Within LAK, ordered Hf$_{0.5}$Ti$_{0.5}$Si (#65) (remark: doubtful) is found to have a mean Fermi velocity of 4.254 10⁵ m/s.

Within PET-OMat-S (machine-learned potential), ZnGeH$_6$ (#74) (remark: without LO-TO splitting) is found to have a highest zone-center phonon frequency of 1592 cm-1.